At the DFT (r2SCAN) level, substitutional F on the O site (FO) (2-fold site) in lithium niobate (LiNbO3) (space group #6) (1 in 18) (remark: doubtful) shows a net μ_spin per cell of 0.444 Bohr magnetons and a maximum site-projected spin moment of 0.072 Bohr magnetons.
At the DFT (LDA) level, substitutional W on the Bi site (WBi) in GeBi2Te4 (space group #166) (1 in 8) shows a net μ_spin per cell of 2.997 Bohr magnetons and a maximum site-projected spin moment of 1.901 Bohr magnetons.
At the DFT (LDA) level, Lu substituting for Th in ThFeH6 (space group R-3m) (1 in 4) shows a net μ_spin per cell of 0.999 Bohr magnetons and a maximum site-projected spin moment of 0.344 Bohr magnetons.
According to DFT (LDA), Mg substituting for Pd in VPd3 (space group Pm-3m) (1 in 24) (remark: doubtful) has a net μ_spin per cell of 11.79 Bohr magnetons.